Calculated properties

1. slab model of the orthorhombic Pca21 ZrO₂ (111) surface (free-standing, 10 cation layers), c-axis polarization, 46 Å² cell, 4 H₂O added to each surface, 1 H⁺ relocated from the positively poled to the negatively poled surface: r2SCAN+rVV10 (remark: the same calculation in HSE06 missed its lab check; some molecules are loosely bound and turn easily; sensitive to the arrangement of H; the k-mesh can miss a band edge) ionisation energy (from the bulk band edge, polarization's positive face) 6.35 eV, ionisation energy (from the bulk band edge, polarization's negative face) 5.30 eV
2. freestanding (010)-oriented monoclinic Hf₀.₅Zr₀.₅O₂ (P21/c) thin film with a thickness of 6 cation layers, Hf and Zr on alternate atomic planes, top and bottom surfaces each with 2 O exchanged for 2 NH per 27 Å² cell: r2SCAN+rVV10 (remark: not checked against measurements; sensitive to the arrangement of H; the k-mesh can miss a band edge) ionisation energy (mean of both faces) 5.70 eV, electron affinity (mean of both faces) 1.85 eV, calculated band gap (counting any surface states) 3.9 eV